First-principles data

## CaClSTl in R3m, No. 160
rVV10 results
second-order elastic constant C13: 18.39 GPa
second-order elastic constant C33: 41.19 GPa
second-order elastic constant C44: 11.15 GPa
polycrystalline Poisson's ratio ν (Hill average): 0.297

## LiScTe2 in P3m1, No. 156
GGA-PBEsol results
second-order elastic constant C13: 19.85 GPa
second-order elastic constant C33: 54.93 GPa
second-order elastic constant C44: 0.36 GPa
polycrystalline Poisson's ratio ν (Hill average): 0.406

## Al3As2Sb in P3m1
GGA-PBEsol results
second-order elastic constant C13: 32.80 GPa
second-order elastic constant C33: 134.1 GPa
second-order elastic constant C44: 26.86 GPa
polycrystalline Poisson's ratio ν (Hill average): 0.278
empirical Vickers hardness estimate: 5.071 GPa
polycrystalline P-wave velocity: 5.282 km/s

## HfO6Pd2 in P-31m, No. 162
GGA-PBEsol results
second-order elastic constant C13: 178.8 GPa
second-order elastic constant C33: 234.8 GPa
second-order elastic constant C44: 137.7 GPa
polycrystalline Poisson's ratio ν (Hill average): 0.313
polycrystalline P-wave velocity: 6.508 km/s
aggregate shear-wave velocity VS: 3.398 km/s

## FeS4Ti4 in I4/m, No. 87
GGA-PBEsol results
second-order elastic constant C13: 72.60 GPa
second-order elastic constant C33: 203.6 GPa
second-order elastic constant C44: 88.36 GPa
maximum zone-centre vibrational frequency of the computational cell: 387.4 cm^-1
maximum local spin moment: 1.978 μ_B
E_mix (ref. Ti5S4 and Fe5S4, both I4/m): -124.3 meV atom⁻¹

## BaGd2O3 in P-3m1, No. 164
r²SCAN results
remark: not the ground state
second-order elastic constant C13: 68.97 GPa
second-order elastic constant C33: 166.9 GPa
second-order elastic constant C44: 74.62 GPa
maximum local spin moment: 6.876 μ_B
polycrystalline Poisson's ratio ν (Hill average): 0.227
polycrystalline P-wave velocity: 4.682 km/s

## S5SeSn3 in R3, No. 146
rVV10 results
second-order elastic constant C13: 17.33 GPa
second-order elastic constant C33: 32.38 GPa
second-order elastic constant C44: 9.85 GPa
polycrystalline Poisson's ratio ν (Hill average): 0.266

## CuInPd2 in P4/mmm, No. 123
r²SCAN results
second-order elastic constant C13: 133.5 GPa
second-order elastic constant C33: 199.4 GPa
second-order elastic constant C44: 78.68 GPa
polycrystalline Poisson's ratio ν (Hill average): 0.335
polycrystalline P-wave velocity: 4.658 km/s
aggregate shear-wave velocity VS: 2.322 km/s

## Ir2CuAl in P4/mmm
GGA-PBEsol results
second-order elastic constant C13: 211.4 GPa
second-order elastic constant C33: 352.2 GPa
second-order elastic constant C44: 158.3 GPa
Drude plasma energy ħω_p averaged over directions: 5.040 eV
free-carrier plasma energy in the ab plane: 5.042 eV
unscreened plasma frequency along c: 5.035 eV

## FHgRb in P4/nmm, No. 129
GGA-PBEsol results
second-order elastic constant C13: 12.13 GPa
second-order elastic constant C33: 19.56 GPa
second-order elastic constant C44: 5.53 GPa
polycrystalline Poisson's ratio ν (Hill average): 0.307
polycrystalline P-wave velocity: 2.146 km/s
aggregate shear-wave velocity VS: 1.133 km/s

## Cl6LiRbTe in P312, No. 149
PBEsol+D3 results
remark: doubtful: it relaxed to a cell whose proportions differ from the given one's by over 8%
second-order elastic constant C13: 12.80 GPa
second-order elastic constant C33: 13.90 GPa
second-order elastic constant C44: 8.13 GPa
polycrystalline Poisson's ratio ν (Hill average): 0.357
polycrystalline P-wave velocity: 2.883 km/s
aggregate shear-wave velocity VS: 1.358 km/s

## BaNa2S4Si in I-42m, No. 121
GGA-PBEsol results
second-order elastic constant C13: 21.69 GPa
second-order elastic constant C33: 56.69 GPa
second-order elastic constant C44: 14.68 GPa
polycrystalline Poisson's ratio ν (Hill average): 0.372
polycrystalline P-wave velocity: 4.096 km/s
aggregate shear-wave velocity VS: 1.851 km/s